First-principles data

1. Cd2Hg3S3Se2 [Imm2], neutral Hg vacancy (site 3 of 3), 30-atom cell, from the pure elements: r²SCAN+rVV10 formation energy 2.7 eV
2. Al [Immm], iridium substitutional, 1 in 48: MGGAC density of states within about 0.4 eV of the Fermi level 0.354 states/eV per atom
3. La4GeBiTe2 [P2/m]: DFT-PBEsol density of states within about 0.4 eV of the Fermi level 0.352 states/eV per atom
4. Pd2Pt2SiGe [Imma]: MACE-MPA-0 (machine-learned potential) formation energy -0.5 eV/atom
5. HfSiO4 [I41/amd], aluminum incorporated on the silicon sublattice, 25% Al: DFT-r2SCAN net spin moment of the cell 1 μB, largest spin moment on one atom 0.131 μB
6. La8Sn5P [I-4], neutral interstitial tin, 28-atom cell, from the pure elements: r²SCAN+SOC (remark: doubtful: it includes the strain energy of another functional's geometry) formation energy 1.1 eV
7. Ta2BP [P63/mmc], neutral interstitial phosphorus, 32-atom cell: SCAN density of states within about 0.4 eV of the Fermi level 0.277 states/eV per atom
8. Sc3Ga2N5 [Immm], (010) surface, 8.9 Å film: HISS calculated band gap 2.6 eV
9. FeIr2Rh [I-4m2]: BEEF-vdW net magnetic moment 0.8 μB/atom
10. Mn4CuS8 [F-43m]: HSEsol (remark: not the ground state) calculated band gap 0.0 eV
11. Ag2In [P-6m2], neutral vacant indium site (site 3 of 3), 48-atom cell: DFT-r2SCAN (remark: doubtful) density of states within about 0.4 eV of the Fermi level 0.242 states/eV per atom
12. LiFeAl2O6 [C2/m]: PBEsol+SOC (remark: not the ground state) largest spin moment on one atom 2.365 μB, largest orbital moment on one atom, in size 0.007 μB
13. kotulskite (PdTe) [P63/mmc], V substituting for Pd, 1 in 16: DFT-r2SCAN density of states within about 0.4 eV of the Fermi level 0.545 states/eV per atom, spin polarisation near the Fermi level 6.67 %, net spin moment of the cell 2.886 μB, largest spin moment on one atom 2.448 μB
14. Bi3SbSe3 [P21/m]: DFT-PBEsol calculated widest gap near the Fermi level 0.395 eV, calculated gap between filled and empty levels 0.395 eV
15. Hf2SnSe5Te [Cm]: rVV10 density of states within about 0.2 eV of the Fermi level 0.311 states/eV per atom, shear modulus (Hill average) 13.39 GPa, Young's modulus (Hill average) 35.04 GPa, Poisson's ratio (Hill average) 0.308
16. CaSn2S5 [Pmmn], two-dimensional structure, 3 layers: r²SCAN+rVV10 ionization energy 6.6 eV